Simulation summary

A selenium-on-phosphorus substitution (SeP) (next to 4 Ga) in Ga6AlP2As5 (space group R3m) (with 25% selenium) was studied in r²SCAN, where its lattice constant a equals 3.997 Å, its lattice constant c equals 68.52 Å, its mean distance from the doped site to its 4 nearest neighbours equals 2.531 Å and its change in volume per atom equals 2.455 %.